First-principles data

formula	symmetry	theory	remark	net magnetic moment μ [μB/atom]
CaNaO₄V	Cmcm, #63	r²SCAN	-	0.00
Y3GeO7	C2221	r²SCAN	the magnetic order is undecided	0.09
AlNiZn₂	Pm, #6	r²SCAN	-	0.00
CaO₆Ta₃	Immm, #71	r2SCANh	-	0.00
Mg₂O₈Ti₃	R3̄m, #166	HSE	-	0.00
NbO₅Ru	P2₁/c, #14	HSE06+D3	-	0.00
Ag3RuCl6	P63/m	r2SCAN+rVV10	-	0.10
silicon nitride	R3̄, #148	r²SCAN	-	0.00
BiPTa₇	P4/nmm, #129	r2SCAN+rVV10	-	0.00
BaLa3O3	C2	r²SCAN	-	0.01
Ge₅Sn₁₂	Fd3̄m, #227	r²SCAN	-	0.00
ClCsO₆Ru	R3̄m, #166	r²SCAN	-	0.03
ZrW4B5	Cmcm	r²SCAN	-	0.00
ZnSi3P2	C2	LAK	-	0.00
Re	Im-3m	r²SCAN	-	0.00
CuLa₂O₅Y	Pmmm, #47	r²SCAN	-	0.00